Calculated properties

With PBEsol, we obtain for Al2 Ga1 In1 N4 [Cm, #8] (remark: doubtful: it includes the strain energy of another functional's geometry) an energy of mixing from In3GaN4 and Al3GaN4 in the Cm structure of 46.81 meV/atom.